According to PBEsol+D3(BJ), a two-dimensional structure of indium(II) sulfide (InS) (two monolayers in the same orientation, sulfur above indium) has an E_vac − E_CBM of 4.7 eV.
According to rev-vdW-DF2, a two-dimensional structure of WSeTe (two monolayers in the same orientation, selenium above tellurium) (remark: doubtful) has an E_vac − E_CBM of 3.4 eV.
According to LDA, a two-dimensional structure of tungsten disulphide (WS₂) (bilayer, 0° twist, S atop S) has an E_vac − E_CBM of 4.1 eV.